{"compound": "the aqueous equilibrium [FeF2(H2O)4]⁺ + F⁻ ⇌ [FeF3(H2O)3] + H2O", "method": "PBE0-D3(BJ)/SMD//B3LYP-D4 with no outer waters", "remark": "the same calculation in ωB97M-V/SMD missed its lab check; the method's mean absolute error on like measurements is 8.8 log units", "log10 of the association constant at 25 °C": 18.1}
{"compound": "one Ca atom on free-standing pristine hexagonal bilayer SiO2", "system": "at the transition state for passing through", "method": "r2SCAN+rVV10", "E_def of the sheet [eV]": 0.46}
{"compound": "aniline adsorbed on amorphous Si3N4 with 4.3 NH2 and 4.3 NH per nm²", "system": "adsorbed as the whole molecule, 0.86 per square nanometre", "method": "r2SCAN+rVV10", "remark": "one small patch, and a learned potential made the glass; the surface is metastable, as it has a lower form", "Bader charge on the adsorbate (net, positive for electron loss) [e]": -0.02, "adsorption-induced vacuum level shift [eV]": 0.49}
{"compound": "amorphous In-Ga-Zn oxide (In:Ga:Zn = 1:1:2)", "system": "O atom (bonded to 1 In and 2 Ga at 1.83 to 2.21 Å), defect-free, quenched sample 1", "method": "HSE06 on r2SCAN geometries", "remark": "such values missed their lab check; a learned potential made the glass", "¹⁷O quadrupole coupling constant (C_Q) [MHz]": 6.00}
{"compound": "gas-phase electron-impact dissociative ionization e + CHF=CH → H⁺ + C2HF + 2e", "system": "parent molecule: 2-fluorovinyl radical", "method": "ωB97M-V//ωB97X-D3(BJ)", "remark": "not checked against measurements", "minimum energy thermochemically required for the reaction at 0 K [eV]": 15.50}
{"compound": "gas-phase reaction CF2CCHCCF → CFCCHCCF + F", "method": "CCSD(T)//PBE0-D3(BJ)", "remark": "not checked against measurements", "molar reaction enthalpy at 298 K [kJ mol⁻¹]": 457.4}
{"compound": "Σ51 (117)[1-10] symmetric tilt grain boundary in rock-salt HfN", "method": "DFT (r2SCAN)", "remark": "may depend on the cell's size", "radius of the largest sphere that contains no nucleus [angstrom]": 2.31}
{"compound": "TiFe", "space_group": "Pm-3m", "system": "r2SCAN structure", "method": "r2SCAN + Boltzmann transport with a constant relaxation time", "remark": "this method missed its lab check on Hall coefficients for a constant mean free path", "low-field Hall coefficient R0 at T = 295 K [×10⁻¹⁰ m³/C]": 7.27}
{"compound": "diamond cubic silicon", "system": "Zn at a substitutional site complexed with Ge at a substitutional site, charge 0, spin 1, about Cs symmetry, nucleus: Ge with 3 Si at 2.37 to 2.40 Å and 1 Zn at 2.50 Å, part of the defect and with the most spin", "method": "hybrid DFT (HSE06)", "remark": "the ground state is unsure", "Voronoi atomic spin population ρ [electrons]": 0.264, "l = 0 projected spin population in the atom's PAW sphere [electrons]": 0.014, "p contribution to the site's PAW-sphere spin magnetisation [electrons]": 0.151, "integrated d spin density inside the atomic PAW sphere [electrons]": 0.003}
{"compound": "anatase (titanium dioxide)", "system": "Cu-on-Ti substitution, charge +1, spin 2, about Cs symmetry, nucleus: O with 2 Ti at 1.89 to 1.96 Å and 1 Cu at 1.95 Å, 1.95 Å from the atom with the most spin, mean of 2 alike", "method": "DD-PBE0 on HSE06 geometries", "remark": "a lower, rearranged state exists", "¹⁷O A_iso [MHz]": -18.6, "anisotropic ¹⁷O hyperfine coupling constant b (A∥ = a + 2b) [MHz]": -5.81, "oxygen-17 quadrupole coupling constant (QCC) [MHz]": -3.97, "Voronoi atomic spin population ρ [electrons]": 0.160}
{"compound": "TiSi2", "space_group": "Fddd", "system": "free-standing 2.98 nm thick (001) film, with a the shortest axis and c the longest, 14 atomic layers", "method": "PBEsol on rescaled r2SCAN geometries", "remark": "not checked against measurements", "per-atom excess energy E_exc vs. bulk (0 K) [eV per atom]": 0.124, "(E − E_bulk)/A at 0 K (A the nominal surface area) [J m⁻²]": 2.14}
{"compound": "single Mo adatom on Mo(110) with a 3:1 Mo:Ni mixed surface layer", "method": "DFT (PBEsol)", "remark": "the same calculation in r2SCAN+rVV10 missed its lab check on metal adatoms; the added element's arrangement is assumed", "adsorption energy relative to the free atom (negative = bound) [eV]": -6.093}
{"compound": "free-standing (100) slab of polar orthorhombic (Pca21) HfO2 with 6 cation layers", "system": "polarization axis c, 1×2 in-plane supercell, no surface passivation, 2 Hf replaced by La plus 1 O vacancy per 51 Å², substitution in the cation layer nearest the surface", "method": "r2SCAN on r2SCAN+rVV10 geometries", "remark": "not checked against measurements; the doped film is only metastable", "E_sol (from h-La2O3, releasing m-HfO2) [eV per La]": -0.529, "E_vac offset change vs. undoped film (dopant-side face − far face) [eV]": -2.12}
{"compound": "gas-phase reaction [ZnCl(NEt2)]2 → 2 ZnCl(NEt2)", "method": "a collision-limit estimate on r2SCAN-D4//PBE0-D3(BJ)", "remark": "not checked against measurements", "upper-limit estimate of log10(k∞ / s⁻¹) at T = 200 °C": 1.9, "upper-limit estimate of log10(k∞ / s⁻¹) at T = 300 °C": 5.0, "upper-limit estimate of log10(k∞ / s⁻¹) at T = 400 °C": 7.2}
{"compound": "elementary step CH3C(CH3)NCH* + * → CH3C(CH2)NCH* + H* on CoSi2(111) with Si termination", "method": "RPBE//rev-vdW-DF2", "remark": "not checked against measurements", "energy of reaction with all species adsorbed separately [eV]": 0.45}
{"compound": "the aqueous equilibrium [Ge(C2H3O2)(OH)4]⁻ + H2O ⇌ [Ge(C2H3O2)(OH)5]²⁻ + H⁺", "system": "ligand, in any protonation state: acetate", "method": "ωB97M-V/SMD//B3LYP-D4 with no outer waters and a literature proton hydration energy", "remark": "this method missed its lab check; the method's mean absolute error on like measurements is 4.1 log units", "−log Ka at 25 °C": 16.8, "ΔG°_rxn(25 °C) [kJ mol⁻¹]": 96.0}
{"compound": "FNO adsorbed on α-cristobalite SiO2(101) with 4.9 × 10¹⁴ single silanols per cm²", "system": "adsorbed as the whole molecule, 0.61 per square nanometre", "method": "r2SCAN+rVV10", "remark": "this method missed its lab check", "adsorption energy (negative if bound) [eV]": -0.54}
{"compound": "amorphous form of InGaZnO4", "system": "O atom (bonded to 2 In, 1 Ga and 1 Zn; 3.65 Å from the defect) at interstitial H (charge -1; as a hydroxyl; nearest metals Zn at 2.4 Å, Ga at 2.5 Å, Ga at 2.5 Å, In at 2.7 Å and Zn at 3.2 Å)", "method": "DFT (r2SCAN)", "remark": "not checked against measurements; a learned potential made the glass; metals trap two of the electrons, and in HSE06 such forms are almost never as stable as charge +1; includes a lasting rearrangement of the glass; without the cell's charged background, about 0.2 eV higher per unit of positive charge; with the core hole its sign may differ", "ΔEB(O 1s, initial state) with respect to the pristine-film O average [eV]": -0.02, "initial-state oxygen 1s core-electron binding energy minus that of the same atom without the defect [eV]": 0.02}
{"compound": "dissociation of adsorbed BHF into adsorbed BF and H on Pt(111)", "method": "RPBE//rev-vdW-DF2", "remark": "the saddle is mainly another motion than the bond's breaking", "forward activation barrier from the adsorbed reactant [eV]": 0.09}
{"compound": "interstitial O2 in amorphous Ga-Zn-O (Ga:Zn = 5:1)", "system": "at a void-edge site hosting molecular O2 (S = 1) at q = 0, neither O coordinated to a metal", "method": "hybrid DFT (HSE06)", "remark": "a learned potential made the glass; not checked against measurements, and a related check on crystals missed; one site in one model", "E_CBM - E(0/2-) [eV]": 0.94, "E_CBM - E(0/-) [eV]": 0.97, "E_CBM - E(-/2-) [eV]": 0.92}
{"compound": "a shorted capacitor of tetragonal (P4mm) PbTiO3 (001) between Pt(001) electrodes", "system": "17 cation planes thick, ending in TiO2, at -1% biaxial strain, fcc Pt strained to fit the film, abrupt single-domain model, planes counted from the interface that the polarization points away from", "method": "r2SCAN+rVV10", "remark": "not checked against measurements", "out-of-plane polar off-centering of cations relative to anions in cation plane 13 [angstrom]": 0.39, "out-of-plane polar off-centering of cations relative to anions in cation plane 14 [angstrom]": 0.55, "out-of-plane polar off-centering of cations relative to anions in cation plane 15 [angstrom]": 0.40, "out-of-plane polar off-centering of cations relative to anions in cation plane 16 [angstrom]": 0.52, "out-of-plane polar off-centering of cations relative to anions in cation plane 17 [angstrom]": 0.49}
{"compound": "a-InZnO (In:Zn = 1:1)", "system": "O atom (bonded to 4 In; 3.55 Å from the defect) at interstitial H (charge -1; as a hydroxyl; nearest metals Zn at 2.3 Å, In at 2.5 Å, In at 2.6 Å, In at 2.8 Å and In at 2.8 Å)", "method": "HSE06 on r2SCAN geometries", "remark": "such values missed their lab check; a learned potential made the glass; metals trap two of the electrons, and in HSE06 such forms are almost never as stable as charge +1; includes a lasting rearrangement of the glass", "¹⁷O quadrupole coupling constant (C_Q) [MHz]": -3.90}
{"compound": "tetragonal (P42/nmc) Hf0.5Zr0.5O2 doped with 18.8 at.% Ce (cation basis)", "system": "zero pressure, one Hf13Zr13Ce6O64 SQS", "method": "hybrid DFT (HSE06)", "remark": "the same calculation in r2SCAN+rVV10 missed its lab check; the tetragonal cell is distorted, and is tetragonal only on average", "orientationally averaged static dielectric constant, clamped cell": 32.8, "lowest principal static dielectric constant at constant strain": 24.5, "second-largest principal static permittivity at constant strain": 33.1, "highest principal static k value at fixed strain": 40.7}
{"compound": "a-InGaZnO (In:Ga:Zn = 2:2:1)", "system": "O atom (bonded to 3 In and 1 Ga; to 1 In, 1 Ga and 1 Zn without the defect; 2.49 Å from the defect) at interstitial H (charge -1; as H on metal; nearest metals Ga at 1.8 Å, Zn at 1.9 Å, In at 2.0 Å, Ga at 3.3 Å and Zn at 3.7 Å)", "method": "HSE06 on r2SCAN geometries", "remark": "such values missed their lab check; a learned potential made the glass; usually not the lowest form at this charge", "¹⁷O quadrupole coupling constant (C_Q) [MHz]": -3.07}